{"compound": "gaseous NbF3(OiPr)", "system": "name: trifluoro(isopropoxo)niobium", "method": "ωB97M-V//ωB97X-D3(BJ)", "remark": "not checked against measurements", "IE_ad [eV]": 6.90}
{"compound": "gaseous P(SMe)2", "system": "name: bis(methanethiolato)phosphorus", "method": "ωB97M-V//ωB97X-D3(BJ)", "remark": "not checked against measurements", "IE_ad [eV]": 6.68}
{"compound": "gaseous TeMe(NHtBu)", "system": "name: (tert-butylamido)(methyl)tellurium", "method": "PBE0-D3(BJ)//ωB97X-D3(BJ)", "remark": "not checked against measurements; the ion is at best metastable", "IE_ad [eV]": 7.01}
{"compound": "gaseous TeCl(NMe2)", "system": "name: chloro(dimethylamido)tellurium", "method": "PBE0-D3(BJ)//ωB97X-D3(BJ)", "remark": "not checked against measurements; the ion is at best metastable", "IE_ad [eV]": 7.72}